First-principles data

B$_2$PN, atomically thin sheet / HSE06 / electron affinity (EA) 2.80 eV
PAsO$_4$ (space group Pnma), atomically thin sheet, 2 layers thick / HSE06@PBE / electron affinity (EA) 3.96 eV
CuPt-ordered GaP$_{0.5}$As$_{0.5}$, (11$\bar{2}$0) slab, 8.0 Å thick film / LDA / electron affinity (EA) 4.23 eV
B1 ZnO, (001) slab, 12.8 Å thick film / PBEsol+D3(BJ) / electron affinity (EA) 3.76 eV [measured: ZnO (P63mc): electron affinity = 4.35 eV (approximate)]
GaSBr (space group Pmmn), sheet, 2 layers / r²SCAN / electron affinity (EA) 4.97 eV
3R-WS2 (space group R3m), sheet, 1 layer / r2SCAN+rVV10 / electron affinity (EA) 3.83 eV
AlSb (space group F$\bar{4}$3m), (110) slab, 17.6 Å thick film / HSE06@PBE / electron affinity (EA) 3.85 eV [measured: electron affinity = 3.65 eV (single crystal, (110) face, photoelectric threshold minus gap)]
Ga$_2$AlP$_2$Sb (space group P3m1), (11$\bar{2}$0) slab, 6.1 Å thick film / PW91 / electron affinity (EA) 4.74 eV
4H-Ge, (0001) slab, H-terminated 13.2 Å slab / LDA / electron affinity (EA) 4.30 eV
Ge2STe (space group Cm), (010) surface, 12.1 Å film / PBE / electron affinity (EA) 4.06 eV
LaNbO$_4$ (space group I4$_1$/a), (001) slab, 5.7 Å thick film / WC / electron affinity (EA) 2.62 eV
zinc-blende SiGe (space group F-43m), (110) surface, 7.9 Å film, hydrogen-capped / RPBE / electron affinity (EA) 3.25 eV
quartz-type GeO$_2$, (0001) slab, 7.5 Å thick film / LDA / electron affinity (EA) 5.61 eV
CdSe, (10$\bar{1}$0)-oriented slab, ~11 Å thick, outermost Se replaced by Te / PBEsol / electron affinity (EA) 4.35 eV
Ga2AlP3 (space group I-4m2), (100) surface, 3.9 Å film / PBEsol / electron affinity (EA) 3.80 eV
Bi$_4$AsTe$_4$I (space group C2/m), (010) slab, 6.5 Å thick film / PBE / electron affinity (EA) 4.78 eV
InTe, sheet / LDA / electron affinity (EA) 4.38 eV
Al$_6$As$_5$P (space group P31m), (10$\bar{1}$0) slab, 12.1 Å thick film / r2SCAN+D3(BJ)-ATM / electron affinity (EA) 3.72 eV
SrCdSbF (space group P4/nmm), (100) slab, 8.9 Å thick film / RPBE / electron affinity (EA) 1.98 eV
ordered Na$_{0.75}$Li$_{0.25}$S (space group P$\bar{6}$m2), (11$\bar{2}$0) slab, 6.5 Å thick film / HSE06@PBE / electron affinity (EA) 2.54 eV
Ag$_4$WO$_4$ (space group I4/mmm), (110) slab, 9.9 Å thick film / HSE06@PBE / electron affinity (EA) 3.97 eV
SiO$_2$ (space group Cc), (010) slab, 4.3 Å thick film / LDA / electron affinity (EA) 3.16 eV [measured: SiO2 (amorphous): electron affinity = 0.9 eV (298 K)]
InGa4P3As2 (space group R3m), (11-20) surface, 4.0 Å film / rev-vdW-DF2 / electron affinity (EA) 3.73 eV
ordered Hf$_{0.75}$Zr$_{0.25}$S$_3$, atomically thin sheet / PBE / electron affinity (EA) 4.86 eV